First-principles data

An In atom (neighbours O at 2.12, 2.12, 2.13, 2.21 and 2.21 Å; nearest metal In at 3.15 Å; 2.12 Å from the defect) at an O vacancy (charge +1; the missing O was bonded to 2 In and 1 Ga; nearest metals In at 1.8 Å, In at 2.1 Å, Ga at 2.6 Å, Ga at 3.2 Å and Ga at 3.4 Å) in a-In-Ga-O (cation ratio In:Ga = 2:1) was studied in r2SCAN meta-GGA (remark: not checked against measurements; a learned potential made the glass; this method's Ga and In couplings were 30 to 70% too small in two measured radicals; the isotropic part lacks core polarization; this form is never the stable one in HSE06), where its a_iso(¹¹⁵In) equals 411 MHz, its principal value of A(¹¹⁵In) with the smallest magnitude equals 378 MHz, its intermediate-magnitude principal value of the ¹¹⁵In hyperfine tensor equals 382 MHz and its largest-magnitude principal value of the ¹¹⁵In hyperfine tensor equals 473 MHz.

Within r²SCAN-D4//PBE0-D3(BJ), the gas-phase reaction ZnH2 + H2S → ZnH(SH) + H2 (remark: not checked against measurements; the barrier from the reactants' complex may be much higher) is found to have a single-step enthalpy barrier at 298 K from separated reactants of 37.9 kJ mol⁻¹.

An inhibitor layer of (dimethylamino)dimethyl(3,3,3-trifluoropropyl)silane (bound by SiMe2(C2H4CF3)(NMe2) + H* → SiC5H10F3* + C2H7N) on amorphous Al2O3 with 7.2 OH per nm² (1.11 nm² cell) was studied in ωB97M-V//r²SCAN+rVV10 (remark: r2SCAN+rVV10 missed its lab check on layers' densities and losses; one patch of a glass that a learned potential made; the slab has a lower form), where its coverage-dependent reaction energy per added molecule (0 to 0.9 molecules per nm²) equals -1.33 eV, its coverage-dependent reaction energy per added molecule (0.9 to 1.8 molecules per nm²) equals -1.36 eV and its coverage-dependent reaction energy per added molecule (1.8 to 2.7 molecules per nm²) equals -0.91 eV.

a free-standing (010) film of 4 cation layers cut from antipolar orthorhombic (Pbca) Hf0.5Zr0.5O2 (indexed on a 10.0 × 5.2 × 5.1 Å cell, Hf and Zr in alternate planes, bare) was studied in r²SCAN on r²SCAN+rVV10 geometries (remark: not checked against measurements), where its specific surface energy (mean of both faces) equals 1.8 J/m^2, its energy with respect to the bulk monoclinic (P21/c) phase equals 749.0 meV per cation, its bulk energy of the parent phase with respect to monoclinic P21/c bulk equals 40.9 meV per cation and its unsigned vacuum potential jump ΔV_vac between opposite faces equals 0.01 eV.

Within ωB97M-V//r²SCAN+rVV10, the reaction O-H* + Ru(dmpd)2 → O-Ru(dmpd)* + Hdmpd (Ru(dmpd)2 = bis(2,4-dimethylpentadienyl)ruthenium) at a full inhibitor layer of bis(dimethylamino)dimethylsilane (bound by SiMe2(NMe2)2 + H* → SiC4H12N* + C2H7N; 0.7 per nm²) on amorphous SiO2 with a methylated surface, used as a model of SiOCH, having 2.8 Si-CH3 and 1.4 OH per square nanometer (surface cell area 1.45 nm²) (remark: not checked against measurements; a higher saddle may lie on the way; from a constrained structure, not a true saddle; one patch of a glass that a learned potential made; the slab may have a lower form; the true top may be higher) is found to have a ΔE‡ relative to the separated reactants of 2.04 eV, a reaction barrier from the adsorbed state of 2.88 eV and a TS energy on the inhibited surface relative to that on the uninhibited surface, each at its best site of 1.63 eV.

A complex of a substitutional Sn atom and a Fe interstitial defect in diamond cubic Si (Fd-3m) (charge +1, spin 3/2, about C2v symmetry, nucleus: Si with 4 Si at 2.34 to 2.36 Å, 4.55 Å from the atom with the most spin, mean of 4 alike) was studied in PBEsol on HSE06 geometries, where its local spin population from Voronoi analysis equals 0.013 electrons.

Within ωB97M-V/SMD//B3LYP-D4 with 12 explicit outer waters, the aqueous conversion of [NbO(OH)3(H2O)2] and C6H8O7 into [Nb(C6H6O7)(OH)3] with elimination of 3 H2O (ligand, in any protonation state: citrate) (remark: not checked against measurements, and ωB97M-V/SMD's mean absolute error on binding constants is 1.8 log units) is found to have a logarithm of the equilibrium constant (log_10 K) at 25 °C of 4.1 and a standard free energy of reaction (ΔG°_r, 25 °C) of -23.4 kJ mol⁻¹.

A Zn atom (bonded to 4 O; 3.74 Å from the defect) at interstitial H (charge -1; as H on metal; nearest metals In at 1.9 Å, In at 1.9 Å, Zn at 2.9 Å, Ga at 3.1 Å and Zn at 3.7 Å) in a-InGaZnO4 cooled at a rate of 270 × 10¹² K/s was studied in r2SCAN meta-GGA (remark: such values missed their lab check; a learned potential made the glass; usually not the lowest form at this charge), where its C_Q (e²qQ/h) of ⁶⁷Zn equals -32.7 MHz and its asymmetry η_Q of the quadrupole coupling tensor equals 0.50.

A vacant O site in A-type La2O3 (charge -1, spin 1/2, on the O site with 6 La at a mean 2.73 Å, about C3v symmetry, nucleus: La with 7 O at 2.31 to 2.75 Å, 3.98 Å from the atom with the most spin, mean of 3 alike) was studied in HSE06 hybrid DFT (remark: hardly checked against measurements for such a metal; this charge is never the stable one; the defect's images may have set the spin's place; the orbital term is left out, and may be large; the isotropic part lacks core polarization), where its ¹³⁹La isotropic hyperfine coupling constant equals 14.0 MHz and its ¹³⁹La dipolar hyperfine term A_dip (A∥ = A_iso + 2A_dip) equals 0.31 MHz.

an amorphous SiO2 layer deposited on amorphous InGaZnO4 (interface #2) was studied in TASK (remark: one small model of the interface; the same calculation in HSE06 missed its lab check), where its VB offset (positive when the VBM of a-InGaZnO4 lies above that of a-SiO2) equals 1.38 eV and its ΔE_C = E_C(a-SiO2) − E_C(a-InGaZnO4) equals 4.65 eV.

Ti-site Cr in tetragonal TiBaO3 (P4mm) was studied in r2SCAN meta-GGA (remark: the perfect host is probably unstable at 0 K), where its number of unpaired electrons in the +2 charge state equals 0.0, its number of unpaired electrons in the +1 charge state equals 1, its number of unpaired electrons in the 0 charge state equals 2, its number of unpaired electrons in the -1 charge state equals 3, its on-site magnetic moment of Cr in the +1 charge state, integrated over the PAW sphere equals 0.98 μB and its on-site magnetic moment of Cr in the 0 charge state, integrated over the PAW sphere equals 1.82 μB.

Within DD-r²SCAN, Sn on As's site in zinc-blende GaAs (F-43m) (in its lowest form at each charge) is found to have a P_min (q = 0), lowest principal value of the elastic dipole tensor P_ij (P > 0 for expansion) of 1.9 eV, a second-largest principal component of the elastic dipole tensor for charge state 0 (positive if the defect expands the lattice) of 7.9 eV and an elastic dipole tensor, max. principal value (q = 0, > 0 for expansion) of 7.9 eV.